DFT results

According to r2SCAN+rVV10, the reaction SiCl3* + H* → SiCl2* + HCl(g) (elimination from an adsorbed fragment; the group's Cl leaves with the other site's H) at neighbouring atoms of two dimers in one row (Si-SiCl3 and Si-H) on otherwise H-covered Si(001)-2×1 (2.36 nm² cell) (remark: not checked against measurements; a lower path may exist) has a ΔE‡ of 3.30 eV.
At the HSE06-D3(BJ)//r2SCAN+rVV10 level, the reaction MoCl5 → MoCl4* + Cl* (opening one of the surface's Si-O bonds) on amorphous SiO<sub>2</sub> bearing 4.1 fluorine atoms per square nanometer (1.45 nm² cell) (remark: r2SCAN+rVV10 missed its lab check on barriers; one patch of a glass that a learned potential made; the slab has a lower form) shows an activation energy from the adsorbed state of 1.40 eV and an apparent activation energy relative to the separated reactants of 0.51 eV.